{"formula": "C20H8S2", "sg": "P21/c", "case": "at 2 GPa", "xc": "SCC-DFTB+LJ (tight binding)", "remark": "doubtful", "hole mass (harmonic mean over directions) [m_e]": 6.051}
{"formula": "Cu1 Ni1 Pt2", "sg": "P-1", "xc": "PET-OMat-S (machine-learned potential)", "remark": "without LO-TO splitting", "highest zone-center phonon frequency [cm-1]": 226}
{"formula": "AgFe2SbTe4", "sg": "Aem2", "case": "+1.2% biaxial strain in the (001) plane", "xc": "HSE06", "remark": "doubtful", "computed smallest direct gap [eV]": 0.428}
{"formula": "Cu7 Pd3", "sg": "C2/m", "case": "uniaxial strain ∥ [001]: -1.2%", "xc": "r²SCAN", "density of states within about 0.2 eV of the Fermi level [states/eV per atom]": 0.296, "energy relative to the unstrained cell [meV/atom]": 1.050, "uniaxial stress, positive in tension [GPa]": -2.323}
{"formula": "Ca1 Pb2 Te3", "sg": "Immm", "xc": "r²SCAN", "longest distance from Ca to its first shell of neighbours [Å]": 3.247}
{"formula": "LaYScGaC", "sg": "Pmmm", "case": "+1.6% biaxial strain in the (001) plane", "xc": "WC", "density of states within about 0.4 eV of the Fermi level [states/eV per atom]": 0.600}
{"formula": "Al3PtAu2", "sg": "P4/mmm", "xc": "PBEsol", "density of states within about 0.2 eV of the Fermi level [states/eV per atom]": 0.273}
{"formula": "α-TeO2", "sg": "P41212", "xc": "r²SCAN", "onset of strong absorption (10 per μm) [eV]": 3.762, "reflectance at 589 nm [%]": 16.98, "refractive index at 589 nm": 2.402, "extinction coefficient at 589 nm": 0.000, "refractive index at 193 nm": 1.918, "extinction coefficient at 193 nm": 1.447, "lab value": "refractive index 2.26 (at 633 nm)"}